DFT results

Compound	Symmetry	System	Theory	Remark	Surface energy σ [J m⁻²]
Au1 C2 Li1(112̄0) surface	P6̄m2	5.6-Å-thick slab	DFT-HSE06	-	0.25
Co1 Ta5(010) surface	Cmmm	13.3-Å-thick slab	DFT-HSE06	doubtful: it includes the strain energy of another functional's geometry	2.74
Pt4Ag	I4/m	(100) surface, 9.4 Å film	PET-OMAD-S (machine-learned potential)	-	1.95
Ni3 Pd1 Pt2(112̄0) surface	P3m1	4.0-Å-thick slab	EAM (force field)	-	2.24